Compound  Case  Theory  Remark  Shortest bond length Zr-O [Å]  Longest bond length Zr-O [Å]  Bond length Zr-O (to the adsorbate) [Å]
bare monoclinic ZrO2(001)  surface Zr atom (bonded to 6 O, and to O of the adsorbate; 1.1 Å below the adsorbate-free surface's top heavy atom) beside reacted acetylacetone (enol) (split into C5H7O2 (on Zr) and H (on O)), coverage 0.93 per nm²  r2SCAN+rVV10  the surface is metastable, as it has a lower form; other products may be lower  2.02  2.62  2.36